HSE06 hybrid DFT gives low-temperature monoclinic barium bismuth oxide (space group P21/c) ((001) plane strained biaxially by +3%) a calculated smallest valence-to-conduction band gap at the same k-point of 1.568 eV. Hartree-Fock gives orthorhombic ThTlCuSe3 (space group Cmcm) a calculated smallest valence-to-conduction band gap at the same k-point of 7.729 eV. DFT (PBEsol) gives tetragonal LiBa4TaNb2O12 (space group I4/mmm) (at the lattice parameters of LiSr4TaNb2O12) a calculated smallest valence-to-conduction band gap at the same k-point of 2.554 eV. DFT (PBEsol) predicts that monoclinic Fr3YLu2S6 (space group C2/m) (at p = 2 GPa) has a calculated smallest valence-to-conduction band gap at the same k-point of 2.194 eV. HSE06 hybrid DFT gives orthorhombic Zn4S3Se (space group Amm2) a calculated smallest valence-to-conduction band gap at the same k-point of 1.037 eV. RS-DDH gives rhombohedral Ge2S3H2 (space group R-3) (at p = 1.5 GPa) a calculated smallest valence-to-conduction band gap at the same k-point of 3.952 eV. DFT-LDA gives monoclinic Ca2CdO2I2 (space group C2/m) a calculated smallest valence-to-conduction band gap at the same k-point of 3.104 eV. M11-L gives downeyite (selenium(IV) oxide) a calculated smallest valence-to-conduction band gap at the same k-point of 4.500 eV.